PET-OMAD-S (machine-learned potential) predicts that Pb2HfS4 [Pbam] (remark: without LO-TO splitting) has a highest Γ-point phonon frequency of 313 1/cm.
GFN1-xTB (tight binding) gives Al2PAs [P3m1] (remark: without LO-TO splitting) a highest Γ-point phonon frequency of 418 1/cm.
HSE06 predicts that Sc2PSb [P63/mmc] (remark: without LO-TO splitting) has a highest Γ-point phonon frequency of 306 1/cm.
PET-OMAD-S (machine-learned potential) gives MgPb3S4 [R-3m] (remark: without LO-TO splitting) a highest Γ-point phonon frequency of 278 1/cm.
rVV10 gives C7H8O2Te [P-1] (at 1 GPa) (remark: without LO-TO splitting) a highest Γ-point phonon frequency of 3151 1/cm.
r²SCAN gives MnNiSn [P63/mmc] (remark: without LO-TO splitting) a highest Γ-point phonon frequency of 247 1/cm.
PET-OMat-S (machine-learned potential) predicts that La2PtPd [Pmc21] (remark: without LO-TO splitting) has a highest Γ-point phonon frequency of 130 1/cm.
PBEsol gives FeCo2InN [P4/mmm] (remark: without LO-TO splitting) a highest Γ-point phonon frequency of 516 1/cm.
PBEsol gives Rb3VSeTe3 [R3m] (remark: without LO-TO splitting) a highest Γ-point phonon frequency of 373 1/cm.
PET-OMAD-S (machine-learned potential) gives CaAg6Si2 [P4/mmm] (remark: without LO-TO splitting) a highest Γ-point phonon frequency of 431 1/cm.
PET-OMAD-S (machine-learned potential) predicts that SrLi2InGe [I4mm] (remark: without LO-TO splitting) has a highest Γ-point phonon frequency of 315 1/cm.
SevenNet-0 (machine-learned potential) gives TiPtAu [I4mm] (remark: without LO-TO splitting) a highest Γ-point phonon frequency of 163 1/cm.